{"formula": "clean Ru(0001)", "case": "surface Ru atom (bonded to 9 Ru, and to Cl of the adsorbate; level with the adsorbate-free surface's top heavy atom; one of 3 alike) beside reacted SiCl2 (split into ClSi (on Ru) and Cl (on Ru)), adsorbed at a surface density of 0.99 × 10¹⁴ per cm²", "xc": "RPBE ΔSCF on r²SCAN+rVV10 geometries", "remark": "its lab check passed, but had no case like this; other products may be lower", "core-level Ru 3d5/2 binding energy (from the Fermi level, calibrated to one measured line) [eV]": 279.76, "core-level Ru 3d5/2 binding-energy shift (relative to the substrate's own line) [eV]": -0.24}
{"formula": "Ti(CH3CH(CH3)O)4(NH3) adsorbed on N/Ti-terminated TiN(100)", "xc": "optB88-vdW//rev-vdW-DF2", "remark": "the same calculation in rev-vdW-DF2 missed its lab check", "formation energy (against Ti(s), CH4(g), H2O(g), NH3(g) and H2(g)) [eV]": -1.15}